Computed values

- CuNb₃O₈ [P1]: GGA-PBEsol ρ_calc 4.77 g/cm^3, formation energy with respect to competing phases 20 meV/atom